First-principles data

DFT (LDA) gives anatase-type TiO2 with Ti-site co-doping by 2 Mg and 4 Ta per 12 formula units (most stable of the configurations tested, unstressed) (remark: the same calculation in r2SCAN+rVV10 missed its lab check; these methods wrongly put other TiO2 phases below rutile) an energy with the rutile phase taken as zero of -8.7 meV per formula unit.
r2SCAN+rVV10 gives (Al, Sb) co-doped TiO2 in the α-PbO2 structure (4 Al and 4 Sb on Ti sites per 8 f.u.) (most stable of the configurations tested, unstressed) (remark: this method missed its lab check; these methods wrongly put other TiO2 phases below rutile; the α-PbO2-type cell's phonons weren't tested) an energy with the rutile phase taken as zero of 11.6 meV per formula unit.
r2SCAN+rVV10 predicts that α-PbO2-type TiO2 with 1 Y for Ti and 1 F for O in 8 formula units (lowest arrangement found, stress-free) (remark: this method missed its lab check; the α-PbO2-type cell is partly reconstructed; these methods wrongly put other TiO2 phases below rutile; the α-PbO2-type cell's phonons weren't tested) has an energy with the rutile phase taken as zero of -43.9 meV per formula unit.
DFT (LDA) gives α-PbO2-structured TiO2 with 2 Hf replacing Ti for every 8 formula units (single quasi-random supercell, zero stress) (remark: the same calculation in r2SCAN+rVV10 missed its lab check; these methods wrongly put other TiO2 phases below rutile; the α-PbO2-type cell's phonons weren't tested) an energy with the rutile phase taken as zero of -56.3 meV per formula unit.
r2SCAN+rVV10 gives (Y, Ta) co-doped TiO2 in the α-PbO2 structure (1 Y and 1 Ta on Ti sites per 16 f.u.) (most stable of the configurations tested, unstressed) (remark: this method missed its lab check; the rutile cell can't hold a distortion that may lower it; these methods wrongly put other TiO2 phases below rutile; the α-PbO2-type cell's phonons weren't tested) an energy with the rutile phase taken as zero of -51.8 meV per formula unit.
r2SCAN+rVV10 gives an anatase cell of 12 TiO2 units in which aluminum replaces 4 of the titanium atoms and 2 oxygen atoms are missing (most stable of the configurations tested, unstressed) (remark: this method missed its lab check; these methods wrongly put other TiO2 phases below rutile) an energy with the rutile phase taken as zero of -91.3 meV per formula unit.
r2SCAN+rVV10 gives (Al, Sb) co-doped TiO2 in the α-PbO2 structure (1 Al and 1 Sb on Ti sites per 16 f.u.) (most stable of the configurations tested, unstressed) (remark: this method missed its lab check; these methods wrongly put other TiO2 phases below rutile; the α-PbO2-type cell's phonons weren't tested) an energy with the rutile phase taken as zero of -8.5 meV per formula unit.
DFT-PBEsol predicts that anatase TiO2 co-doped with 1 Al on Ti and 1 Cl on O sites per 16 formula units (most stable of the configurations tested, unstressed) (remark: the same calculation in r2SCAN+rVV10 missed its lab check; the rutile cell can't hold a distortion that may lower it; these methods wrongly put other TiO2 phases below rutile) has an energy with the rutile phase taken as zero of -22.8 meV per formula unit.
HSE06 on r2SCAN+rVV10 geometries predicts that anatase TiO2 with 2 Sc for Ti and 1 O vacancy in 8 formula units (lowest arrangement found, stress-free) (remark: the same calculation in r2SCAN+rVV10 missed its lab check; the anatase cell is probably only metastable; the anatase cell is partly reconstructed; these methods wrongly put other TiO2 phases below rutile) has an energy with the rutile phase taken as zero of -23.9 meV per formula unit.
DFT-PBEsol predicts that anatase (TiO2)_8 containing 4 substitutional Zr at Ti positions (single quasi-random supercell, zero stress) (remark: the same calculation in r2SCAN+rVV10 missed its lab check; these methods wrongly put other TiO2 phases below rutile) has an energy with the rutile phase taken as zero of -78.2 meV per formula unit.
HSE06 on r2SCAN+rVV10 geometries predicts that the 8-formula-unit cell of brookite TiO2 with 4 Hf substituted for Ti (single quasi-random supercell, zero stress) (remark: the same calculation in r2SCAN+rVV10 missed its lab check; these methods wrongly put other TiO2 phases below rutile; the brookite cell's phonons weren't tested) has an energy with the rutile phase taken as zero of -43.4 meV per formula unit.
r2SCAN+rVV10 predicts that α-PbO2-type TiO2 (unstressed) (remark: this method missed its lab check; these methods wrongly put other TiO2 phases below rutile; the α-PbO2-type cell's phonons weren't tested) has an energy with the rutile phase taken as zero of -26.6 meV per formula unit.
r2SCAN+rVV10 gives anatase TiO2 co-doped with 1 Gd on Ti and 1 F on O sites per 8 formula units (most stable of the configurations tested, unstressed) (remark: this method missed its lab check; these methods wrongly put other TiO2 phases below rutile) an energy with the rutile phase taken as zero of -41.3 meV per formula unit.
DFT (LDA) predicts that defective TiO2 (structure type α-PbO2) with 1 O missing and 2 Ti substituted by Er in 16 f.u. (most stable of the configurations tested, unstressed) (remark: the same calculation in r2SCAN+rVV10 missed its lab check; the rutile cell can't hold a distortion that may lower it; the α-PbO2-type cell is partly reconstructed; these methods wrongly put other TiO2 phases below rutile; the α-PbO2-type cell's phonons weren't tested) has an energy with the rutile phase taken as zero of -47.3 meV per formula unit.
DFT (LDA) predicts that (Ga, Ta) co-doped TiO2 in the α-PbO2 structure (4 Ga and 4 Ta on Ti sites per 8 f.u.) (most stable of the configurations tested, unstressed) (remark: the same calculation in r2SCAN+rVV10 missed its lab check; these methods wrongly put other TiO2 phases below rutile; the α-PbO2-type cell's phonons weren't tested) has an energy with the rutile phase taken as zero of -119.2 meV per formula unit.
r2SCAN+rVV10 predicts that an anatase TiO2 supercell of 8 formula units with 2 Ti replaced by In and 2 H added interstitially (most stable of the configurations tested, unstressed) (remark: this method missed its lab check; these methods wrongly put other TiO2 phases below rutile) has an energy with the rutile phase taken as zero of 79.9 meV per formula unit.
HSE06 on r2SCAN+rVV10 geometries gives substitutionally doped TiO2 (α-PbO2 prototype, 8 formula units) with V occupying 2 of the Ti sites and N occupying 2 of the O sites (most stable of the configurations tested, unstressed) (remark: the same calculation in r2SCAN+rVV10 missed its lab check; these methods wrongly put other TiO2 phases below rutile; the α-PbO2-type cell's phonons weren't tested) an energy with the rutile phase taken as zero of 24.7 meV per formula unit.
DFT-PBEsol predicts that the 8-formula-unit cell of brookite TiO2 with 5 Ge substituted for Ti (single quasi-random supercell, zero stress) (remark: the same calculation in r2SCAN+rVV10 missed its lab check; these methods wrongly put other TiO2 phases below rutile; the brookite cell's phonons weren't tested) has an energy with the rutile phase taken as zero of 56.0 meV per formula unit.
DFT (LDA) gives anatase-type TiO2 with Ti-site co-doping by 1 Mg and 2 Sb per 8 formula units (most stable of the configurations tested, unstressed) (remark: the same calculation in r2SCAN+rVV10 missed its lab check; these methods wrongly put other TiO2 phases below rutile) an energy with the rutile phase taken as zero of 75.5 meV per formula unit.
r2SCAN+rVV10 gives anatase-phase TiO2 doped with 1 Ti-site and 1 interstitial Mg per 8-formula-unit cell (most stable of the configurations tested, unstressed) (remark: this method missed its lab check; these methods wrongly put other TiO2 phases below rutile) an energy with the rutile phase taken as zero of -37.3 meV per formula unit.
r2SCAN+rVV10 predicts that defective TiO2 (structure type α-PbO2) with 1 O missing and 2 Ti substituted by Al in 8 f.u. (single quasi-random supercell, zero stress) (remark: this method missed its lab check; these methods wrongly put other TiO2 phases below rutile; the α-PbO2-type cell's phonons weren't tested) has an energy with the rutile phase taken as zero of 6.4 meV per formula unit.
HSE06 on r2SCAN+rVV10 geometries gives an anatase cell of 8 TiO2 units in which indium replaces 4 of the titanium atoms and 2 oxygen atoms are missing (most stable of the configurations tested, unstressed) (remark: the same calculation in r2SCAN+rVV10 missed its lab check; the rutile cell is probably only metastable; the anatase cell is partly reconstructed; these methods wrongly put other TiO2 phases below rutile) an energy with the rutile phase taken as zero of -328.5 meV per formula unit.
HSE06 on r2SCAN+rVV10 geometries predicts that anatase TiO2 co-doped with 2 Al on Ti and 2 Cl on O sites per 8 formula units (most stable of the configurations tested, unstressed) (remark: the same calculation in r2SCAN+rVV10 missed its lab check; these methods wrongly put other TiO2 phases below rutile) has an energy with the rutile phase taken as zero of -76.2 meV per formula unit.
r2SCAN+rVV10 predicts that (Al, Sb) co-doped TiO2 in the α-PbO2 structure (1 Al and 1 Sb on Ti sites per 8 f.u.) (most stable of the configurations tested, unstressed) (remark: this method missed its lab check; these methods wrongly put other TiO2 phases below rutile; the α-PbO2-type cell's phonons weren't tested) has an energy with the rutile phase taken as zero of -5.2 meV per formula unit.
HSE06 on r2SCAN+rVV10 geometries predicts that an anatase TiO2 supercell of 8 formula units with 2 Ti replaced by Ga and 2 Li added interstitially (most stable of the configurations tested, unstressed) (remark: the same calculation in r2SCAN+rVV10 missed its lab check; functionals give different forms of the rutile cell; these methods wrongly put other TiO2 phases below rutile) has an energy with the rutile phase taken as zero of -68.0 meV per formula unit.
HSE06 on r2SCAN+rVV10 geometries gives α-PbO2-type TiO2 with 1 Ca for Ti and 2 F for O in 16 formula units (lowest arrangement found, stress-free) (remark: the same calculation in r2SCAN+rVV10 missed its lab check; the rutile cell can't hold a distortion that may lower it; these methods wrongly put other TiO2 phases below rutile; the α-PbO2-type cell's phonons weren't tested) an energy with the rutile phase taken as zero of -12.3 meV per formula unit.
DFT-PBEsol predicts that α-PbO2-phase TiO2 with 1 Pb on the Ti sublattice and 2 F on the O sublattice per 8-f.u. supercell (most stable of the configurations tested, unstressed) (remark: the same calculation in r2SCAN+rVV10 missed its lab check; the α-PbO2-type cell is partly reconstructed; functionals give different forms of the α-PbO2-type cell; these methods wrongly put other TiO2 phases below rutile; the α-PbO2-type cell's phonons weren't tested) has an energy with the rutile phase taken as zero of 29.2 meV per formula unit.
DFT-PBEsol gives yttrium- and vanadium-doped TiO2 anatase (1 Y and 1 V in place of titanium in 8 formula units) (most stable of the configurations tested, unstressed) (remark: the same calculation in r2SCAN+rVV10 missed its lab check; functionals give different forms of the rutile cell; these methods wrongly put other TiO2 phases below rutile) an energy with the rutile phase taken as zero of -59.6 meV per formula unit.
r2SCAN+rVV10 gives (In, W) co-doped TiO2 in the α-PbO2 structure (2 In and 1 W on Ti sites per 8 f.u.) (most stable of the configurations tested, unstressed) (remark: this method missed its lab check; these methods wrongly put other TiO2 phases below rutile; the α-PbO2-type cell's phonons weren't tested) an energy with the rutile phase taken as zero of -85.0 meV per formula unit.
r2SCAN+rVV10 predicts that anatase TiO2 co-doped with 1 Ga on Ti and 1 Cl on O sites per 8 formula units (most stable of the configurations tested, unstressed) (remark: this method missed its lab check; these methods wrongly put other TiO2 phases below rutile) has an energy with the rutile phase taken as zero of 59.2 meV per formula unit.
HSE06 on r2SCAN+rVV10 geometries gives (Al, V) co-doped TiO2 in the α-PbO2 structure (1 Al and 1 V on Ti sites per 16 f.u.) (most stable of the configurations tested, unstressed) (remark: the same calculation in r2SCAN+rVV10 missed its lab check; these methods wrongly put other TiO2 phases below rutile; the α-PbO2-type cell's phonons weren't tested) an energy with the rutile phase taken as zero of -7.8 meV per formula unit.
DFT-PBEsol predicts that anatase-type TiO2 with Ti-site co-doping by 1 Mg and 2 Ta per 8 formula units (most stable of the configurations tested, unstressed) (remark: the same calculation in r2SCAN+rVV10 missed its lab check; these methods wrongly put other TiO2 phases below rutile) has an energy with the rutile phase taken as zero of -42.0 meV per formula unit.